Simulation summary

crystal & case & method & remark & result \\
\hline
acetylacetonate adlayer on the Al/Sc-terminated Al3Sc(111) slab & 2.03 nm² cell, acac: acetylacetonate & r2SCAN+rVV10//rev-vdW-DF2 & not checked against measurements; the surface itself rearranges & mean formation energy per adsorbate (3.4 per nm², against CH4(g), H2O(g) and H2(g)) 3.98 eV \\
surface-bound NH on the (10-11) facet of ruthenium & surface cell area 0.93 nm² & r2SCAN+rVV10//rev-vdW-DF2 & at best metastable in rev-vdW-DF2; lies above a mixture of thinner and denser layers in rev-vdW-DF2 & mean formation energy per adsorbate (14.0 per nm², against NH3(g) and H2(g)) 0.06 eV \\
an adlayer of atomic Ru on Ru/Si-terminated CsCl-type RuSi(110) & 0.97 nm² cell & r2SCAN+rVV10//rev-vdW-DF2 & not checked against measurements; the surface itself rearranges; lies above a mixture of thinner and denser layers in rev-vdW-DF2; may include the slab's own magnetism; the program warned about an electronic state & mean formation energy per adsorbate (10.3 per nm², against Ru(s)) 1.10 eV \\
adsorbed SiCl on Si-terminated IrSi(011), with lattice axes ordered b < a < c & surface cell area 1.57 nm² & rev-vdW-DF2 & not checked against measurements; the surface itself rearranges; at best metastable in rev-vdW-DF2 & mean formation energy per adsorbate (10.8 per nm², against SiH4(g), HCl(g) and H2(g)) -1.27 eV \\
O/Pt(111) adlayer system with atomic O & surface cell area 1.29 nm² & r2SCAN+rVV10//rev-vdW-DF2 & the surface itself rearranges; at best metastable in rev-vdW-DF2 & mean formation energy per adsorbate (11.7 per nm², against O2(g)) -0.85 eV \\
overlayer of OH on Si-terminated TiSi(210) (b < c < a setting) & surface cell area 0.97 nm² & optB88-vdW//rev-vdW-DF2 & not checked against measurements; at best metastable in rev-vdW-DF2; lies above a mixture of thinner and denser layers in rev-vdW-DF2 & mean formation energy per adsorbate (12.3 per nm², against H2O(g) and H2(g)) -0.91 eV \\
surface-bound CH on the (211) facet of rhodium & surface cell area 1.07 nm² & optB88-vdW//rev-vdW-DF2 & - & mean formation energy per adsorbate (13.1 per nm², against CH4(g) and H2(g)) 1.25 eV; mean formation energy per adsorbate (15.0 per nm², against CH4(g) and H2(g)) 1.44 eV; mean formation energy per adsorbate (15.9 per nm², against CH4(g) and H2(g)) 1.54 eV; mean formation energy per adsorbate (16.9 per nm², against CH4(g) and H2(g)) 1.64 eV \\
atomic I adlayer on Si-terminated CoSi2(111) & surface cell area 1.12 nm² & rev-vdW-DF2 & not checked against measurements & mean formation energy per adsorbate (0.9 per nm², against I2(g)) -1.40 eV; mean formation energy per adsorbate (1.8 per nm², against I2(g)) -1.40 eV; mean formation energy per adsorbate (2.7 per nm², against I2(g)) -1.39 eV; mean formation energy per adsorbate (3.6 per nm², against I2(g)) -1.38 eV; mean formation energy per adsorbate (4.5 per nm², against I2(g)) -1.35 eV; mean formation energy per adsorbate (5.4 per nm², against I2(g)) -1.29 eV \\
adlayer of TaCp on Al-terminated Al3Ta(110) & surface cell area 1.86 nm² & optB88-vdW//rev-vdW-DF2 & not checked against measurements; the program warned about an electronic state & mean formation energy per adsorbate (3.8 per nm², against Ta(s), CH4(g) and H2(g)) 4.88 eV \\
an adlayer of NH2 on Ni-terminated δ-Ni2Si(100) (axes b < a < c) & 1.05 nm² cell & RPBE//rev-vdW-DF2 & not checked against measurements; the surface itself rearranges; may be far too high, as forms that rebuild the surface were set aside & mean formation energy per adsorbate (13.4 per nm², against NH3(g) and H2(g)) 0.57 eV \\
adlayer of TiCp on Si-terminated C49-TiSi2(021) (axes a < c < b) & surface cell area 1.36 nm² & optB88-vdW//rev-vdW-DF2 & not checked against measurements; lies above a mixture of thinner and denser layers in rev-vdW-DF2 & mean formation energy per adsorbate (3.7 per nm², against Ti(s), CH4(g) and H2(g)) 3.73 eV \\
an adlayer of atomic Cl on Al/Ru-terminated RuAl(110) & 1.01 nm² cell & rev-vdW-DF2 & not checked against measurements & mean formation energy per adsorbate (1.0 per nm², against Cl2(g)) -2.28 eV; mean formation energy per adsorbate (3.0 per nm², against Cl2(g)) -2.29 eV; mean formation energy per adsorbate (4.9 per nm², against Cl2(g)) -2.27 eV; mean formation energy per adsorbate (5.9 per nm², against Cl2(g)) -2.27 eV; mean formation energy per adsorbate (7.9 per nm², against Cl2(g)) -2.22 eV; mean formation energy per adsorbate (9.9 per nm², against Cl2(g)) -1.96 eV \\
an adlayer of CH3O on Ni/Si-terminated NiSi(010) (axes b < a < c) & 1.16 nm² cell & RPBE//rev-vdW-DF2 & not checked against measurements; the surface itself rearranges; at best metastable in rev-vdW-DF2; may be far too high, as forms that rebuild the surface were set aside & mean formation energy per adsorbate (11.3 per nm², against CH4(g), H2O(g) and H2(g)) 1.60 eV; mean formation energy per adsorbate (12.1 per nm², against CH4(g), H2O(g) and H2(g)) 1.91 eV \\
an adlayer of atomic N on Si-terminated PtSi(011) (axes b < a < c) & 1.58 nm² cell & rev-vdW-DF2 & not checked against measurements; the surface itself rearranges; at best metastable in rev-vdW-DF2; may be far too high, as forms that rebuild the surface were set aside & mean formation energy per adsorbate (5.7 per nm², against N2(g)) 0.44 eV; mean formation energy per adsorbate (8.2 per nm², against N2(g)) 0.42 eV \\
H/Mo(110) adlayer system with atomic H & surface cell area 1.12 nm² & RPBE//rev-vdW-DF2 & - & mean formation energy per adsorbate (0.9 per nm², against H2(g)) -0.58 eV; mean formation energy per adsorbate (2.7 per nm², against H2(g)) -0.60 eV; mean formation energy per adsorbate (5.3 per nm², against H2(g)) -0.59 eV; mean formation energy per adsorbate (8.0 per nm², against H2(g)) -0.61 eV; mean formation energy per adsorbate (10.7 per nm², against H2(g)) -0.60 eV; mean formation energy per adsorbate (14.3 per nm², against H2(g)) -0.59 eV \\
SiH3-covered Si-terminated tetragonal WSi2(112) & surface cell area 1.24 nm² & r2SCAN+rVV10//rev-vdW-DF2 & not checked against measurements; at best metastable in rev-vdW-DF2 & mean formation energy per adsorbate (0.8 per nm², against SiH4(g) and H2(g)) -0.90 eV \\
surface-bound SiH on the (0001) facet of cobalt & surface cell area 0.85 nm² & rev-vdW-DF2 & not checked against measurements & mean formation energy per adsorbate (1.2 per nm², against SiH4(g) and H2(g)) -0.99 eV; mean formation energy per adsorbate (9.4 per nm², against SiH4(g) and H2(g)) -1.29 eV; mean formation energy per adsorbate (11.8 per nm², against SiH4(g) and H2(g)) -1.09 eV; mean formation energy per adsorbate (14.1 per nm², against SiH4(g) and H2(g)) -0.96 eV; mean formation energy per adsorbate (15.3 per nm², against SiH4(g) and H2(g)) -0.85 eV; mean formation energy per adsorbate (18.8 per nm², against SiH4(g) and H2(g)) -0.23 eV \\
an adlayer of MeCp on Si-terminated ZrSi2(021) (axes c < a < b) & 1.53 nm² cell & rev-vdW-DF2 & not checked against measurements & mean formation energy per adsorbate (4.6 per nm², against CH4(g) and H2(g)) 6.15 eV \\
I/Ni(111) adlayer system with atomic I & surface cell area 0.85 nm² & rev-vdW-DF2 & not checked against measurements & mean formation energy per adsorbate (8.3 per nm², against I2(g)) -1.50 eV \\
layer of adsorbed C5H5 on an Ir(211) slab & surface cell area 1.82 nm² & RPBE//rev-vdW-DF2 & not checked against measurements & mean formation energy per adsorbate (3.8 per nm², against CH4(g) and H2(g)) 6.41 eV \\
layer of adsorbed N(CH3)2 on Mo/Si-terminated tetragonal MoSi2(110) & surface cell area 1.25 nm² & rev-vdW-DF2 & not checked against measurements; the surface itself rearranges; a forced packing, past saturation & mean formation energy per adsorbate (7.2 per nm², against CH4(g), NH3(g) and H2(g)) 2.55 eV \\
overlayer of SiF on Si-terminated HfSi(210) (b < c < a setting) & surface cell area 1.07 nm² & r2SCAN+rVV10//rev-vdW-DF2 & not checked against measurements; at best metastable in rev-vdW-DF2 & mean formation energy per adsorbate (0.9 per nm², against HF(g), SiH4(g) and H2(g)) -1.12 eV \\
an adlayer of acac on Si-terminated NiSi2(111) & 1.15 nm² cell, acac: acetylacetonate & rev-vdW-DF2 & not checked against measurements; the surface itself rearranges; a forced packing, past saturation & mean formation energy per adsorbate (6.1 per nm², against CH4(g), H2O(g) and H2(g)) 5.31 eV \\
an adlayer of atomic Al on W(110) & 1.14 nm² cell & optB88-vdW//rev-vdW-DF2 & not checked against measurements & mean formation energy per adsorbate (0.9 per nm², against Al(s)) -0.65 eV; mean formation energy per adsorbate (8.8 per nm², against Al(s)) -0.97 eV; mean formation energy per adsorbate (10.5 per nm², against Al(s)) -0.97 eV; mean formation energy per adsorbate (12.3 per nm², against Al(s)) -0.90 eV; mean formation energy per adsorbate (14.1 per nm², against Al(s)) -0.86 eV \\